Relaxed structures from a DFT study of the aqueous equilibrium [Bi(C4H5O6)(H2O)7]²⁺ ⇌ [Bi(C4H4O6)(H2O)5]⁺ + 2 H2O + H⁺; ligand, in any protonation state: L-tartrate

They can include metastable forms and fragments. Learned potentials proposed many of the starting structures.

A dissolved species (1 Bi, 4 C, 19 H and 13 O atoms, charge +2, singlet), relaxed in B3LYP-D4 in a continuum of water:
37
pbc="F F F"
Bi -0.698 1.011 -1.197
O 0.423 -3.423 3.737
C 1.049 -3.263 2.582
O 1.892 -4.018 2.14
C 0.602 -2.017 1.831
O 1.253 -1.972 0.571
C 0.853 -0.746 2.659
O 2.169 -0.716 3.163
C 0.562 0.502 1.813
O -0.514 0.485 1.128
O 1.396 1.427 1.84
H -0.485 -2.102 1.673
H 0.12 -0.748 3.487
O 0.605 2.92 -0.232
O -2.164 3.071 -1.358
O 0.428 2.037 -3.26
O -3.05 0.429 -0.449
O -2.047 0.461 -3.333
O 1.668 0.147 -1.252
O -0.826 -1.512 -1.238
H 2.3 0.831 -0.974
H -2.737 -0.199 -3.151
H 1.017 2.527 0.587
H -0.693 -1.863 -2.133
H -3.057 -0.449 -0.031
H -2.804 3.009 -2.087
H -0.15 2.676 -3.709
H 2.53 0.164 2.95
H 1.897 -2.704 0.527
H -1.639 3.869 -1.541
H 1.24 2.527 -3.053
H -3.38 1.038 0.233
H -0.082 -1.864 -0.698
H 1.734 -0.566 -0.58
H -1.496 0.069 -4.03
H 1.342 3.193 -0.803
H 0.742 -4.229 4.189

A dissolved species (1 Bi, 4 C, 17 H and 12 O atoms, charge +2, singlet), relaxed in B3LYP-D4 in a continuum of water:
34
pbc="F F F"
Bi 1.369 1.102 -0.087
O -2.601 -0.064 -1.394
C -2.734 -0.052 -0.074
O -2.911 0.994 0.527
C -2.747 -1.401 0.65
O -2.661 -1.222 2.039
C -1.624 -2.345 0.199
O -1.843 -2.599 -1.186
C -0.225 -1.723 0.389
O -0.214 -0.442 0.291
O 0.761 -2.45 0.563
H -3.704 -1.879 0.366
H -1.685 -3.275 0.784
O -0.497 2.452 1.035
O 2.828 -0.779 0.43
O -0.294 1.685 -1.957
O 1.626 1.105 2.387
O 3.836 1.99 -0.27
O 1.741 -0.279 -2.112
H -2.367 -0.975 -1.709
H -2.917 -0.305 2.243
H -1.176 -3.213 -1.534
H -1.368 2.038 0.856
H -0.555 3.345 0.657
H 2.197 -1.541 0.567
H 3.312 -0.665 1.265
H -0.61 2.597 -1.852
H -1.096 1.129 -1.874
H 2.539 1.25 2.689
H 1.1 1.831 2.765
H 3.909 2.751 -0.87
H 4.438 1.321 -0.638
H 2.66 -0.576 -2.22
H 1.514 0.201 -2.926

A dissolved species (1 Bi, 4 C, 15 H and 11 O atoms, charge +2, singlet), relaxed in B3LYP-D4 in a continuum of water:
31
pbc="F F F"
Bi -0.39 0.548 1.54
O -0.569 0.718 -3.217
C 0.29 -0.264 -3.498
O 0.89 -0.367 -4.544
C 0.46 -1.228 -2.317
O -0.783 -1.674 -1.81
C 1.241 -0.548 -1.18
O 0.595 0.618 -0.677
C 1.445 -1.542 -0.021
O 0.877 -1.265 1.107
O 2.13 -2.542 -0.217
H 1.068 -2.07 -2.675
H 2.237 -0.276 -1.562
O -2.137 -0.282 0.046
O -1.708 -1.19 2.846
O 0.742 0.304 3.821
O 1.692 1.968 1.589
O -1.257 2.686 0.327
H -0.642 1.344 -3.964
H -1.232 -2.244 -2.455
H 0.097 1.101 -1.365
H -1.719 -0.809 -0.685
H -2.742 -0.889 0.504
H -1.32 -2.074 2.729
H -1.682 -1.027 3.804
H 0.627 -0.584 4.197
H 1.704 0.442 3.78
H 1.856 2.363 0.716
H 1.641 2.714 2.21
H -2.19 2.596 0.073
H -1.223 3.471 0.898

A dissolved species (1 Bi, 4 C, 19 H and 13 O atoms, charge +2, singlet), relaxed in B3LYP-D4 in a continuum of water:
37
pbc="F F F"
Bi -1.326 0.481 -1.104
O 3.321 -2.955 2.744
C 3.525 -1.889 1.986
O 4.613 -1.39 1.773
C 2.246 -1.339 1.374
O 2.541 -0.198 0.589
C 1.203 -0.997 2.453
O 1.774 -0.249 3.504
C 0.051 -0.222 1.799
O -0.477 -0.754 0.77
O -0.265 0.881 2.293
H 1.825 -2.136 0.737
H 0.792 -1.946 2.838
O 0.046 2.391 -0.21
O -2.571 1.445 0.869
O -0.725 2.039 -3.067
O -3.173 -1.186 -0.614
O -3.471 1.451 -2.122
O 1.004 -0.233 -1.669
O -1.482 -1.219 -2.988
H 1.4 0.301 -2.377
H -4.226 1.393 -1.515
H 0.947 2.376 -0.574
H -2.329 -1.167 -3.463
H -2.855 -2.104 -0.64
H -2.787 2.384 0.749
H -0.983 1.663 -3.925
H 1.275 0.589 3.55
H 3.508 -0.09 0.542
H -1.882 1.41 1.575
H 0.229 2.209 -3.14
H -3.502 -1.056 0.291
H -0.797 -1.078 -3.663
H 1.619 -0.166 -0.894
H -3.384 2.395 -2.336
H 0.15 2.246 0.751
H 4.167 -3.277 3.113

A dissolved species with 12 outer waters (1 Bi, 4 C, 43 H and 25 O atoms, charge +2, singlet), relaxed in B3LYP-D4 in a continuum of water:
73
pbc="F F F"
Bi -1.248 0.03 -0.693
O 3.204 -3.448 3.625
C 3.436 -2.702 2.573
O 4.535 -2.508 2.074
C 2.179 -2.079 1.973
O 2.524 -1.327 0.826
C 1.435 -1.211 2.99
O 2.325 -0.278 3.582
C 0.254 -0.475 2.334
O -0.387 -1.079 1.432
O 0.023 0.693 2.742
H 1.51 -2.908 1.691
H 1.009 -1.88 3.76
O 0.374 1.732 0.208
O -2.343 1.239 1.338
O -0.437 1.51 -2.506
O -2.741 -1.949 0.086
O -3.195 1.31 -1.562
O 0.874 -1.141 -1.294
O -1.95 -1.239 -2.79
H 1.402 -0.55 -1.893
H -4.059 0.894 -1.307
H 1.343 1.705 -0.046
H -2.869 -1.578 -2.653
H -3.343 -2.229 -0.647
H -2.491 2.172 1.056
H -0.884 1.3 -3.366
H 1.787 0.504 3.809
H 3.486 -1.402 0.688
H -1.624 1.228 2.01
H 0.526 1.351 -2.658
H -2.195 -2.718 0.313
H -1.367 -2.041 -2.862
H 1.448 -1.262 -0.492
H -3.178 2.184 -1.102
H 0.356 1.656 1.185
H 4.057 -3.857 4
O 4.161 1.188 1.973
H 3.535 0.615 2.47
H 4.938 0.628 1.822
O 2.954 1.952 -0.371
H 3.445 1.694 0.449
H 2.953 2.938 -0.431
O -0.27 4.101 -0.948
H -0.055 3.275 -0.447
H -0.38 3.765 -1.854
O 2.189 0.769 -2.649
H 2.814 0.72 -3.386
H 2.656 1.196 -1.888
O 5.316 -4.583 4.643
H 5.484 -4.29 5.554
H 6.127 -4.36 4.157
O -2.822 3.563 -0.026
H -3.426 4.301 0.142
H -1.976 3.955 -0.35
O -4.415 -2.094 -2.034
H -4.989 -1.366 -1.688
H -5 -2.792 -2.363
O 2.52 4.637 -0.797
H 1.54 4.586 -0.857
H 2.695 5.267 -0.081
O -4.507 -0.456 1.679
H -3.839 0.265 1.708
H -3.977 -1.192 1.309
O -5.482 0.061 -0.797
H -6.354 0.483 -0.84
H -5.279 -0.091 0.166
O -0.173 -3.259 -2.679
H 0.388 -2.62 -2.179
H 0.328 -3.472 -3.481
O -1.772 0.683 -4.714
H -1.207 0.426 -5.458
H -1.894 -0.138 -4.181
